Calculated properties

## a-InGaZnO₄ (low density, 5.53 g/cc), In atom (neighbours O at 2.08, 2.13 and 2.26 Å; H at 1.69 Å; nearest metal Ga at 3.37 Å; 1.69 Å from the defect) at an O vacancy holding one H (charge -1; as H on metal; the missing O was bonded to 2 In and 1 Zn; nearest metals Zn at 1.7 Å, In at 1.7 Å, In at 2.3 Å, Zn at 3.2 Å and In at 3.3 Å)
r2SCAN meta-GGA results
remark: not checked against measurements; a learned potential made the glass; metals trap two of the electrons, and in HSE06 such forms are almost never as stable as charge +1; without the cell's charged background, about 0.2 eV higher per unit of positive charge; with the core hole its sign may differ
initial-state In 1s binding-energy shift (relative to its element's mean in the defect-free film): 0.27 eV
initial-state In 1s binding-energy shift (relative to the same atom without the defect): -0.43 eV